rev-vdW-DF2 gives the reaction CH2CN* + O* → CHCN* + OH* on Ni(111) (remark: this method missed its lab check) an activation barrier from the separately adsorbed reactants of 1.35 eV.
r2SCAN+rVV10//rev-vdW-DF2 predicts that the reaction AlBr* + H* → Al* + HBr* on Al-terminated γ-TiAl(110) (remark: the same calculation in rev-vdW-DF2 missed its lab check; the energy of spin polarization is rev-vdW-DF2's; only an estimate, as no saddle converged; the slab's lower magnetic state isn't used) has an activation barrier from the separately adsorbed reactants of 2.79 eV.
RPBE//rev-vdW-DF2 predicts that the reaction AlH(CH3)2Cl* + Ti(CH3)Cl2* → Ti(CH3)2Cl2* + AlH(CH3)Cl* on Al-terminated Al3Ti(110) has an activation barrier from the separately adsorbed reactants of 0.74 eV.
optB88-vdW//rev-vdW-DF2 gives the reaction Mo(N(CH3)2)2* + H* → Mo(N(CH3)2)* + HN(CH3)2* on Mo/N-terminated β-Mo2N(001) (remark: the same calculation in rev-vdW-DF2 missed its lab check; the saddle is only one stage's, and another may be higher; DFT didn't follow the whole path) an activation barrier from the separately adsorbed reactants of 1.60 eV.
RPBE//rev-vdW-DF2 predicts that the surface step MoCl* + H* → Mo* + HCl* on the Mo(111) surface (remark: freeing the products takes more than this barrier; the saddle is mainly another motion than the bond's breaking; a reactant or product has no intact minimum) has an activation barrier from the separately adsorbed reactants of 2.49 eV.
rev-vdW-DF2 predicts that CH₂CHO* + O* -> CH₂CO* + OH* on Ir (111) (remark: this method missed its lab check; a lower path, on which other bonds change too, may exist) has an activation barrier from the separately adsorbed reactants of 1.36 eV.
r2SCAN+rVV10//rev-vdW-DF2 gives cyclo[C(CH₂CH₃)CH(O)CHCHCHCH](ads) + O(ads) → cyclo[C(CH₂CH₂)CH(O)CHCHCHCH](ads) + OH(ads) on Ru(101̄1) (remark: the same calculation in rev-vdW-DF2 missed its lab check) an activation barrier from the separately adsorbed reactants of 1.39 eV.
optB88-vdW//rev-vdW-DF2 gives CHCHCHCHCHO* + O* -> CHCHCCHCHO* + OH* on Cu (111) (remark: the same calculation in rev-vdW-DF2 missed its lab check) an activation barrier from the separately adsorbed reactants of 0.82 eV.
rev-vdW-DF2 predicts that cyclo[CH₂CH₂CHCHCH₂CHCHCH](ads) + O(ads) → cyclo[CCH₂CH₂CHCHCH₂CHCH](ads) + OH(ads) on Rh(211) (remark: this method missed its lab check) has an activation barrier from the separately adsorbed reactants of 1.17 eV.
r2SCAN+rVV10//rev-vdW-DF2 predicts that the surface reaction HI_ads + O_ads → OH_ads + I_ads on W(110) (remark: the same calculation in rev-vdW-DF2 missed its lab check) has an activation barrier from the separately adsorbed reactants of 0.20 eV.
optB88-vdW//rev-vdW-DF2 predicts that SiH₄* + F* → SiH₃* + HF* on Si-terminated RhSi(011) (MnP-type, b < a < c) (remark: the same calculation in rev-vdW-DF2 missed its lab check; only an estimate, as no saddle converged) has an activation barrier from the separately adsorbed reactants of 1.06 eV.
rev-vdW-DF2 gives the reaction ScI3* + AlI2* → AlI3* + ScI2* on Al/Sc-terminated Al3Sc(111) (remark: this method missed its lab check; the barrier may be too low, as DFT didn't follow the whole path; a lower minimum lies just before the saddle; the top lies below the separated reactants or products) an activation barrier from the separately adsorbed reactants of 0.43 eV.